Calculated properties

When the initial uptake of (cyclopentadienyl)trimethoxohafnium with no inhibitor on bare Cu(111) versus AlN(0001), with NH2 on three in four of the top Al atoms and NH3 on the rest (precursor supplied at 10 Pa) is calculated with transition-state theory on optB88-vdW//r²SCAN+rVV10 (no better than guessing on published processes) (remark: r2SCAN+rVV10 missed its lab check on sticking probabilities; first steps on ideal surfaces, not a film's selectivity; this approach missed its lab check on selectivity; uptake on AlN may be too low), the log10 of the uptake rate ratio of Cu(111) to AlN at 250 °C is 7.5.